Calculated properties

* In2Se3S2 in Cm: PBEsol+D3 (remark: doubtful) hole mass (harmonic mean over directions) 0.957 m_e